Formula	System	Theory	Remark	Fermi level position above the ZnO VBM where the stable charge state changes between 0 and -1 [eV]	EC − Et (0/-1, ZnO) [eV]	Defect level (0/-1) above EV of a-Al2O3 [eV]	Trap level (0/-1) below EC of a-Al2O3 [eV]
interstitial H near the interface of amorphous Al2O3 on ZnO(11-20)	d = 1.9 Å from interface 1 into a-Al2O3, bonding: 1 O (q = +1), 1 Al (q = -1)	HSE06	one site in one model; a metastable level; this method missed its lab check	1.71	0.82	1.55	3.89